[DFT-r2SCAN] Cu2Cd0.5Mg0.5SiSe4 in Pmn21, random alloy: V/N = 22.2 Å³/atom
[DFT-r2SCAN] FeSi in Pm-3m, (100) surface, ending in half a plane of Si over Fe: γ_surf = 2.51 J m⁻²
[r²SCAN+rVV10 with HSE06 band edges] RbKS in Pnma, V_S (remark: further charges may be stable): number of unpaired electrons (q = +2) = 0.00, number of unpaired electrons (q = +1) = 1, number of unpaired electrons (q = 0) = 0.00
[DFT-r2SCAN] VPt8 (100) surface in I4/mmm, terminated by Pt over 2 Pt: shift of the outer Pt atoms toward the vacuum, relative to the slab midplane = -0.17 Å
[DFT-HSE06] Li8Ta2O9 in P-1, W_Ta, site 2i at 0.24 0.13 0.64: (1+/0) level relative to the valence band maximum = 4.01 eV, (1+/0) level's depth below the conduction band minimum = 1.55 eV, (0/1-) level relative to the valence band maximum = 4.89 eV, (0/1-) level's depth below the conduction band minimum = 0.68 eV, (1-/2-) level relative to the valence band maximum = 5.12 eV, (1-/2-) level's depth below the conduction band minimum = 0.45 eV
[RPA+ on HSE06's orbitals] La2O3, N migration by the vacancy mechanism, hexagonal, on O's site, paired with a vacancy of O, charge +1 (remark: this method missed its lab check): (0 0 1) in-plane migration barrier = 0.87 eV
[DFT-r2SCAN] titanium trialuminide (118) surface in I4/mmm, terminated by TiAl3 over TiAl3: scalar surface stress ½ Tr f (positive if tensile) = 1.9 N/m
[DFT-r2SCAN] CaLaPdZn (011) surface in Amm2, terminated by a half layer of Ca over Pd: vacuum work function = 3.06 eV
[DFT-r2SCAN] Nd3RuO7 (100) surface in Amm2, terminated by 2 O over NdRu, from the bulk band edges (remark: 4f levels left out): ionization potential (IP) = 5.50 eV
[DFT-r2SCAN] LaAgOTe in P4/nmm, self-trapped electron (remark: no self-trapped carrier was found): E_trap = 0.00 eV
[DFT-r2SCAN] gadolinium oxyorthosilicate in C2/c, V_Gd^×, site 8f at 0.04 0.25 0.46, Gd-rich: ΔEf = 13.38 eV
[r²SCAN with HSE06 band edges] tetragonal hafnium oxide, Ni_Hf (remark: further charges may be stable): number of unpaired electrons (q = -4) = 0.00
[DFT-HSE06] sodium triselenide in Pnma, Sb_Se, site 4c at 0.38 0.25 0.2: (1+/0) level relative to the valence band maximum = 0.23 eV, (1+/0) level's depth below the conduction band minimum = 1.17 eV, (0/1-) level relative to the valence band maximum = 1.22 eV, (0/1-) level's depth below the conduction band minimum = 0.17 eV
[DFT-r2SCAN] CaCo2Ga3 (110) surface in Cmcm, terminated by Ga over Ca: vacuum work function = 3.78 eV
[r²SCAN with HSE06 band edges] molybdenum dinitride in P63/mmc, V_N: emission FWHM at 300 K for electron capture in charge state 0 = 0.18 eV
[r²SCAN+U] SrCaMn2O6 (010) surface in Pmc21, terminated by 2 O over O: shift of the outer O atoms toward the vacuum, relative to the slab midplane = -0.19 Å
[r²SCAN+rVV10] Sn4Te3Se (010) surface in Cmmm, terminated by Sn2TeSe over Sn2Te2 and, on the other side, terminated by Sn2Te2 over Sn2TeSe: mean surface energy γ = 0.33 J m⁻², average of the principal surface stresses (mean of both faces, tension positive) = -0.2 N/m
[r²SCAN+U] sodium iron double molybdate (10-2) surface in C2/c, terminated by O over O, from the bulk band edges: ionization potential (IP) = 8.01 eV
[r²SCAN+rVV10] As3Se4 in C2/m: bulk interlayer spacing = 12.36 Å, shortest interlayer contact = 3.56 Å
[DFT-r2SCAN] Na6ZnSn2 (001) surface in C2/m, terminated by Na over Na and Sn: shift of the outer Na atoms toward the vacuum, relative to the slab midplane = -0.32 Å
[DFT-HSE06] Ba2BiInSe5 (010) surface in Cmc21, terminated by Se over Se, from the bulk band edges: E_vac − E_CBM = 4.34 eV
[DFT-HSE06] CaPd3Ti4O12 (310) surface in Im-3, terminated by O over 2 Ti (out of Pd2Ti2) and O, from the bulk band edges: E_vac − E_CBM = 3.87 eV
[DFT-r2SCAN] Ti0.75Zr0.25O2 in Pbca, random alloy: V/N = 11.4 Å³/atom
[DFT-HSE06] Ba2PtHfO6 (100) surface in Fm-3m, terminated by Ba2O2 over PtHfO4, from the bulk band edges: ionization potential (IP) = 3.75 eV